Crystal  Symmetry  System  Theory  Energy relative to the unstrained cell [meV/atom]  Mean in-plane stress, positive in tension [GPa]
PbZnSe2  R-3m  -3.6% biaxial strain in the (0001) plane, other dimensions held  DFT (PBEsol)  28.84  -6.016